Simulation summary

compound & space group & case & theory & remark & result \\
\hline
IrCo7 & R-3m & (11-20) surface, 5.1 Å film & SevenNet-0 (machine-learned potential) & - & surface formation energy 2.54 J m-2 \\
Ti2Cu3Al & P63/mmc & (10-10) surface, 12.8 Å film & DFT (r2SCAN) & - & E$_{vac}$ − E$_F$ 3.96 eV \\
LiBa2PtO6 & Fm-3m & neutral Ba vacancy, 40-atom cell, from the pure elements & r2SCAN-L & - & ΔE$_f$ 9.41 eV \\
Mg$_5$HfAu$_6$ & #12 & - & DFT (PBEsol) & without LO-TO splitting & highest Γ-point phonon frequency 260 cm⁻¹ \\
Ti$_2$NbAl$_5$ & #139 & zinc substituting for aluminum (next to 8 Al and 4 Nb), 1 out of 25 & PET-OMat-S (machine-learned potential) & - & substitution energy E$_{sub}$ 0.02 eV \\
TaZn$_8$ & #139 & (100)-oriented surface, d$_{slab}$ = 16.3 Å & r2SCAN+SOC & - & E$_{vac}$ − E$_F$ 4.31 eV \\
PtGeSb & #14 & (010)-oriented surface, d$_{slab}$ = 6.4 Å & DFT (PBEsol) & - & E$_{vac}$ − E$_F$ 4.48 eV \\
Sc3Pt2Sn3 & P31m & neutral Sc interstitial, 24-atom cell, from the pure elements & DFT (r2SCAN) & - & ΔE$_f$ 0.96 eV \\